Task: estimate the HSE06-D3(BJ)//r2SCAN+rVV10 result for the etch step (*O)3Si(CF3) + HF(g) → (*O)2SiF(CF3) + *OH (HF breaking the Si-O back bond) on α-cristobalite SiO2(101) with 4.9 single silanols per nm² (1.63 nm² cell) (remark: not checked against measurements).
Answer: adsorption energy before reaction (negative if bound) -0.48 eV, reaction energy (from the separated reactants to the product) -0.26 eV and reaction energy (from the separated reactants to the product, at the best site found) -0.32 eV

Q: What does PBE0-D3(BJ) give for the gas-phase reaction Ga(allyl)Me2 → GaMe2 + allyl?
A: The shortest Ga-C distance to the leaving ligand in the reactant is 1.991 Å, the longest Ga-C distance to the leaving ligand in the reactant is 3.221 Å, the total Wiberg-Mayer bond order to the leaving ligand is 0.95, the relaxed force constant of the bond that breaks is 200 N/m, the Bader charge on the leaving ligand in the reactant is -0.46 e and the electronic dissociation energy to unrelaxed fragments is 303 kJ/mol.

Q: What does transition-state theory on r2SCAN+rVV10 give for the reaction O-H* + SiMe3(NMe2) → O-SiMe3* + HNMe2 (SiMe3(NMe2) = (dimethylamino)trimethylsilane) on Si(100)-(2×1), with one OH and one H on each dimer, and every OH on the same side of the row (1.18 nm² cell, gas at 10 Pa) (remark: this method missed its lab check on sticking probabilities)?
A: The log10 of the net rate per site in s⁻¹, ignoring competing reactions (150 °C) is -0.8, the log10 of the net rate per site in s⁻¹, ignoring competing reactions (250 °C) is -1.1, the log10 of the net rate per site in s⁻¹, ignoring competing reactions (350 °C) is -1.3 and the log10 of the net rate per site in s⁻¹, ignoring competing reactions (450 °C) is -1.5.

Task: estimate the rev-vdW-DF2 result for surface-bound CH₃O on the (10-11) facet of ruthenium (in-plane cell area 0.93 nm²) (remark: the surface itself rearranges).
Answer: work function (13.0 per nm²) 3.77 eV and mean Bader charge per adsorbate (13.0 per nm²) -0.46 e